Calculated properties

Calculations on a single Ge adatom on the W(211) surface with transition-state theory on RPBE with PBEsol's prefactor (remark: the same calculation in r2SCAN+rVV10 missed its lab check on barriers) yield a Γ_hop per path in the second easiest direction at 25 °C of 5.6e-11 s⁻¹, a Γ_hop per path in the second easiest direction at 100 °C of 2e-06 s⁻¹, a Γ_hop per path in the second easiest direction at 250 °C of 0.32 s⁻¹ and a Γ_hop per path in the second easiest direction at 400 °C of 250 s⁻¹.
Calculations on a single S adatom on bare wurtzite ZnO(10-10) with transition-state theory on r2SCAN+rVV10 (remark: this method missed its lab check on barriers; assumes that the spin changes freely along the path) yield a Γ_hop per path in the second easiest direction at 25 °C of 3.8e-11 s⁻¹, a Γ_hop per path in the second easiest direction at 100 °C of 1.9e-06 s⁻¹, a Γ_hop per path in the second easiest direction at 250 °C of 0.44 s⁻¹ and a Γ_hop per path in the second easiest direction at 400 °C of 410 s⁻¹.